First-principles data

A neutral P vacancy (next to 3 Al and 1 In) in In3Al3P2Sb4 (P1) (24-atom cell, from the pure elements) was studied in DFT-PBEsol, where its formation energy E_f equals 2.65 eV.

Neutral antisite Nb on the Zn sublattice in NbPd6Zn (P4/mmm) (pure-element reservoirs, 32-atom supercell) was studied in DFT-r2SCAN, where its formation energy E_f equals 0.07 eV.

Within DFT-r2SCAN, the neutral Sb self-interstitial in NiPd3Sb8 (R-3) (pure-element reservoirs, 24-atom supercell) (remark: doubtful: the cell, or its vacuum, may be too small for this result) is found to have a formation energy E_f of 2.56 eV.

Within DFT-r2SCAN, a neutral S vacancy defect (site 2 of 7) in Mo3NbS7Se (Cm) (pure-element reservoirs, 24-atom supercell) (remark: doubtful: it includes the strain energy of another functional's geometry) is found to have a formation energy E_f of 3.15 eV.